Computed values

* FeTi$_{2}$O$_{5}$ (P$\bar{1}$, No. 2), nitrogen replacing oxygen (NO) (next to 2 Fe and 2 Ti), substitution level 1/20: r²SCAN unit-cell edge length a 5.090 angstrom, b-axis lattice constant 5.646 angstrom, c 7.053 angstrom, ⟨d⟩ from the doped site to its 4 NNs 1.962 angstrom, volumetric strain based on volume per atom -0.351 %
* Zr$_{8}$IrPt$_{15}$Ag$_{8}$ (I$\bar{4}$m2, No. 119): r²SCAN unit-cell edge length a 8.240 angstrom, c 15.81 angstrom
* Cd$_{3}$ZnSeTe$_{3}$ (Pmm2, No. 25), bismuth replacing tellurium (BiTe) (next to 3 Cd and 1 Zn), substitution level 1/12: r²SCAN unit-cell edge length a 4.445 angstrom, b-axis lattice constant 8.963 angstrom, c 6.416 angstrom, ⟨d⟩ from the doped site to its 4 NNs 2.791 angstrom, volumetric strain based on volume per atom 0.336 %
* PdZn$_{8}$ (I4/mmm, No. 139): r²SCAN unit-cell edge length a 8.160 angstrom, c 3.755 angstrom, mass per unit volume 8.361 g cm⁻³, average nearest-neighbor distance ⟨d$_{NN}$⟩ 2.676 angstrom, minimum distance between any two atoms 2.673 angstrom